First-principles data

When a neutral Te-on-S antisite (site 1 of 3) in a sheet of Hf2Te3S3 (under +1% of biaxial strain in its plane, 32-atom cell) is calculated with GGA-PBEsol, the vertical height h between the lowest and highest atoms is 6.644 Å and the maximum host-atom displacement Δr_max is 0.251 Å.

We ran GGA-PBEsol on neutral Bi on the Te site (6-fold site) in a sheet of GeBi2Te4 (biaxial strain ε_∥ = +1%, cell size 28 atoms) and found that its vertical height h between the lowest and highest atoms is 10.86 Å, its average outward displacement of the defect's nearest neighbors is -0.012 Å and its maximum host-atom displacement Δr_max is 0.060 Å.

When neutral Ge on the Te site in a sheet of Ge4S2SeTe (supercell size: 32 atoms) is calculated with GGA-PBEsol, the vertical height h between the lowest and highest atoms is 3.015 Å, the average outward displacement of the defect's nearest neighbors is -0.183 Å and the maximum host-atom displacement Δr_max is 0.223 Å.

We ran GGA-PBEsol on a (110)-cut slab of AuCu (~10 Å thick, outermost Au replaced by Ir) (remark: doubtful) and found that its vertical height h between the lowest and highest atoms is 7.958 Å.

When neutral Bi on the Sb site in a sheet of Bi4Sb2Te9 (supercell size: 30 atoms) is calculated with r²SCAN, the vertical height h between the lowest and highest atoms is 7.566 Å, the average outward displacement of the defect's nearest neighbors is 0.053 Å and the maximum host-atom displacement Δr_max is 0.095 Å.

We ran GGA-PBEsol on neutral Si on the C site (site 2 of 3) in a sheet of PbSi3C3Sn (supercell size: 32 atoms) and found that its vertical height h between the lowest and highest atoms is 10.97 Å, its average outward displacement of the defect's nearest neighbors is 0.321 Å and its maximum host-atom displacement Δr_max is 0.393 Å.

When a (001)-cut slab of SrH2 (~14 Å thick, outermost H replaced by F) is calculated with GGA-PBEsol, the vertical height h between the lowest and highest atoms is 12.93 Å and the separation between a replacement atom and the closest atom in the rest of the thin film is 2.374 Å.

We ran GGA-PBEsol on Ta replacing Hf in a sheet of Hf2ZrSe6 (25% Ta doping) and found that its vertical height h between the lowest and highest atoms is 3.228 Å, its mean dopant–neighbour distance over the 6 closest atoms is 2.595 Å and its ΔA_atom/A_atom is -2.862 %.